Simulation summary

crystal	symmetry	case	theory	heat of formation [eV atom⁻¹]	measured
NaOH	I41md	-	r2SCAN meta-GGA	-1.39	NaOH (Cmcm): formation enthalpy -425.61 kJ/mol (298.15 K)
K₂Si₄S₉	P1, no. 1	-	r2SCAN meta-GGA	-0.94	-
NaBeSiF7	R3	-	r2SCAN meta-GGA	-3.24	-
SrRh₂Si₂	I4/mmm, no. 139	non-spin-polarized	r2SCAN meta-GGA	-0.98	-
FeIr	I4₁/amd, no. 141	-	r2SCAN meta-GGA	-0.10	-
La₁₁Co₅Zn₃	Cm, no. 8	-	r2SCAN meta-GGA	-0.05	-
BaSrS₄	P2/c, no. 13	-	r²SCAN+rVV10	-1.66	-
CsBiF₆ (cesium hexafluorobismuthate)	Fm-3m, no. 225	-	r2SCAN meta-GGA	-2.38	-
NdRu₂Ge₂	I4/mmm, no. 139	-	DFT (PBE)	-0.64	-
BiCuW2O8	P-1	-	DFT (PBE)	-1.75	-
Be₂ZnP₂	P-3m1, no. 164	-	r2SCAN meta-GGA	-0.23	-
Cs₂PbSe₂	C2/m, no. 12	-	DFT (PBE)	-0.91	-
CsBi₂F₇	P-3m1, no. 164	-	r²SCAN+rVV10	-2.69	-
Ni₃Te₂	P2₁/m, no. 11	-	r²SCAN+rVV10	-0.16	-
TlVHBr₂	Cmcm, no. 63	-	HSE06 hybrid DFT	-0.91	-
HoHO (holmium hydride oxide)	F-43m, no. 216	-	r2SCAN meta-GGA	-2.54	-